Computed values

formula; space group; case; functional; remark; degree of spin polarisation around EF [%]; highest spin magnetic moment among all atomic sites [μB]
CoPtCu; Imm2; -; LAK; -; -57.15; 2.178
BaSrTiRuO6; P4/mmm; 2 + 2 superlattice; PBE; doubtful: the k-mesh, or the interpolation on it, may be too coarse; 4.02; 0.722
Ca2ScReO6; Fm-3m; -; PBEsol; doubtful; 11.93; 0.379
MnFePtNi; R3m; -; LAK; not the ground state; -39.70; 3.650
Bi2FeRuO6; R3; periodic 1/1 multilayer; WC; -; 1.59; 3.507
Sr2TiRuO6; P4/mmm; -; PBE; doubtful: the k-mesh, or the interpolation on it, may be too coarse; 1.32; 0.103